Simulation summary

r2SCAN+rVV10 predicts that the reaction Si-C + NH3 → Si-NH2 + H-C of one molecule with one Si-C bond in H-containing amorphous SiBCN (8 at.% H, simulated as Si28B24N54C8H10) (at one 1.81 Å bond picked as typical, with the attacked Si bonded to 2 N and 2 C, and the leaving C to 2 B and 2 Si at angles of 81°, 104° and 132° to the bond, in the product) (remark: the glass is a bond-switching model; other bonds change too; the attacked bond doesn't fully break) has an interatomic distance from the attacked Si center to the leaving-group C of 2.02 Å, a Si–N_mol distance at the attacked Si of 1.82 Å, a d(N_molecule–H_transferred) of 2.20 Å and a r(leaving C···transferred H) of 1.11 Å.
r2SCAN+rVV10 gives the reaction Si-C + NH3 → Si-NH2 + H-C of one molecule with one Si-C bond in amorphous SiOCN with 11% H (modelled as Si40O40N18C10H14) (at one 1.98 Å bond picked for a low transition state and for a low product, with the attacked Si bonded to 2 O, 1 N and 1 C, and the leaving C to 2 H and 2 Si at angles of 97°, 109° and 140° to the bond, at the transition state) (remark: the glass is a bond-switching model) an interatomic distance from the attacked Si center to the leaving-group C of 2.65 Å, a Si–N_mol distance at the attacked Si of 1.87 Å, a d(N_molecule–H_transferred) of 1.04 Å and a r(leaving C···transferred H) of 2.27 Å.
r2SCAN+rVV10 predicts that the reaction Si-CH3 + H2 → Si-H + CH4 of one molecule with one Si-CH3 bond in porous organosilicate glass (SiCOH) with two methyl groups to three Si (modelled as Si27C18O45H54) (at one 1.83 Å bond picked as typical, with the attacked Si bonded to 3 O and 1 C, and the leaving C to 3 H and 1 Si at angles of 110°, 110° and 112° to the bond, with the molecule beside it, before it reacts) (remark: the glass is a bond-switching model) has an interatomic distance from the attacked Si center to the leaving-group C of 1.83 Å, a r(Si_attacked–H_mol) for the molecule's attacking atom of 5.08 Å, a distance between the molecule's attacking and transferred hydrogen atoms of 0.75 Å and a r(leaving C···transferred H) of 4.14 Å.
r2SCAN+rVV10 gives the reaction Si-C + HBr → Si-Br + H-C of one molecule with one Si-C bond in hydrogenated amorphous silicon carbonitride (SiCN:H) with 39% H (modelled as Si36N22C28H54) (at one 1.87 Å bond picked as typical, with the attacked Si bonded to 1 N and 3 C, and the leaving C to 2 H and 2 Si at angles of 105°, 113° and 117° to the bond, in the product) (remark: the glass is a bond-switching model) an interatomic distance from the attacked Si center to the leaving-group C of 3.48 Å, a Si–Br_mol distance at the attacked Si of 2.24 Å, a d(Br_molecule–H_transferred) of 2.81 Å and a r(leaving C···transferred H) of 1.09 Å.
r2SCAN+rVV10 gives the reaction Si-C + HF → Si-F + H-C of one molecule with one Si-C bond in hybrid organosilica glass (SiCOH) with CH2 substituted for one in four bridging oxygens (simulation cell Si32C16O48H32) (at one 1.85 Å bond picked as typical, with the attacked Si bonded to 2 O and 2 C, and the leaving C to 2 H and 2 Si at angles of 105°, 109° and 118° to the bond, in the product) (remark: the glass is a bond-switching model) an interatomic distance from the attacked Si center to the leaving-group C of 3.56 Å, a Si–F_mol distance at the attacked Si of 1.59 Å, a d(F_molecule–H_transferred) of 2.31 Å and a r(leaving C···transferred H) of 1.09 Å.
r2SCAN+rVV10 predicts that the reaction Si-C + H2O → Si-OH + H-C of one molecule with one Si-C bond in hydrogenated amorphous SiCN with 21 atomic percent hydrogen (simulated as Si46N32C26H28) (at one 1.92 Å bond picked for a low transition state, with the attacked Si bonded to 1 H, 1 N and 2 C, and the leaving C to 1 H and 3 Si at angles of 97°, 112° and 133° to the bond, with the molecule beside it, before it reacts) (remark: the glass is a bond-switching model) has an interatomic distance from the attacked Si center to the leaving-group C of 1.94 Å, a Si–O_mol distance at the attacked Si of 1.98 Å, a d(O_molecule–H_transferred) of 0.98 Å and a r(leaving C···transferred H) of 2.98 Å.
r2SCAN+rVV10 predicts that the reaction Si-CH3 + NH3 → Si-NH2 + CH4 of one molecule with one Si-CH3 bond in amorphous carbon-doped silicon oxide (SiCOH) with a methyl/Si molar ratio of unity (represented by Si22C22O33H66) (at one 1.84 Å bond picked for a low product, with the attacked Si bonded to 3 O and 1 C, and the leaving C to 3 H and 1 Si at angles of 110°, 112° and 112° to the bond, with the molecule beside it, before it reacts) (remark: the glass is a bond-switching model) has an interatomic distance from the attacked Si center to the leaving-group C of 1.84 Å, a Si–N_mol distance at the attacked Si of 4.78 Å, a d(N_molecule–H_transferred) of 1.02 Å and a r(leaving C···transferred H) of 6.12 Å.
r2SCAN+rVV10 predicts that the reaction Si-C + H2O → Si-OH + H-C of one molecule with one Si-C bond in hydrogen-free a-SiOC containing 9 at.% carbon (Si42C10O64 cell) (at one 1.94 Å bond picked for a low transition state, with the attacked Si bonded to 3 O and 1 C, and the leaving C to 4 Si at angles of 106°, 110° and 114° to the bond, with the molecule beside it, before it reacts) (remark: the glass is a bond-switching model) has an interatomic distance from the attacked Si center to the leaving-group C of 1.95 Å, a Si–O_mol distance at the attacked Si of 2.88 Å, a d(O_molecule–H_transferred) of 0.97 Å and a r(leaving C···transferred H) of 3.92 Å.
r2SCAN+rVV10 predicts that the reaction Si-C + H2O → Si-OH + H-C of one molecule with one Si-C bond in amorphous SiC:H dielectric whose H atomic fraction is 42% (represented by Si40C44H60) (at one 1.92 Å bond picked for a low transition state, with the attacked Si bonded to 1 H and 3 C, and the leaving C to 4 Si at angles of 82°, 110° and 130° to the bond, with the molecule beside it, before it reacts) (remark: the glass is a bond-switching model) has an interatomic distance from the attacked Si center to the leaving-group C of 1.92 Å, a Si–O_mol distance at the attacked Si of 3.72 Å, a d(O_molecule–H_transferred) of 0.97 Å and a r(leaving C···transferred H) of 3.59 Å.